According to r²SCAN, La3Ga5SnO14 (P321) has a mean Bader charge on lanthanum atoms of 2.24 e, a mean Bader charge on gallium atoms of 1.92 e, a mean Bader charge on tin atoms of 2.57 e and a mean Bader charge on oxygen atoms of -1.35 e.